Crystal; Symmetry; System; Functional; Volume [Å³/atom]
La₂Ag₃Pd₃Al₄; Amm2, #38; -1.6% biaxial strain in the (100) plane; PET-MAD-S 1.6 (machine-learned potential); 18.8
KScTi2O6; Amm2; -; r²SCAN; 11.8